Simulation summary

Pb2AlTaO6 in P4/mmm; PBEsol; volume: 12.2 Å³/atom
CaZnSi in P63/mmc, -0.75% biaxial strain in the (0001) plane; optPBE-vdW; electronic DOS in a window of about ±0.2 eV centered on the Fermi energy: 0.248 states/eV per atom; strain energy Es: 1.363 meV atom⁻¹; average of the two in-plane principal stresses (tension taken as positive): -1.146 GPa